one Cl atom replacing one O atom in amorphous In-Zn oxide (In:Zn atomic ratio 1:5), O site, d(O–Zn) = 1.96, 1.98, 2.00 Å and d(O–In) = 2.23 Å in the defect-free cell
functional: HSE
remark: a learned potential made the glass; not checked against measurements; one site in one model
Fermi level, counted upwards from the conduction band minimum, at which the ion takes two electrons and parts into a neutral O vacancy and a distant ion (charge +1): 0.80 eV

reaction Pt(acac)2(g) + Si2H6(g) → Pt(s) + 2 SiH3OC(CH3)(CHC(CH3)(O))(g), acac: acetylacetonate
functional: RPBE//rev-vdW-DF2
remark: this method missed its lab check, putting depositions too far uphill
reaction energy (electronic): -1.47 eV
thermodynamic driving force as ΔG of reaction at 200 °C, each gas at 1 bar: -1.53 eV
thermodynamic driving force as ΔG of reaction at 300 °C, each gas at 1 bar: -1.55 eV
thermodynamic driving force as ΔG of reaction at 400 °C, each gas at 1 bar: -1.57 eV